Calculated properties

Within PET-OMAD-S+D3(BJ) (machine-learned potential), CsLaIn2I6 (R3) is found to have a lowest optical phonon at the zone centre (negative if imaginary) of 18.12 cm⁻¹. Within rVV10, IBrCl2 (P-1) (P = 4 GPa) is found to have a calculated smallest direct gap of 0.981 eV. Within HSE12s, NbCoGa2 (P4/mmm) is found to have a calculated band gap of 0.00 eV. LiZnSbO4 (I-4) was studied in PBEsol, where its static permittivity equals 7.0.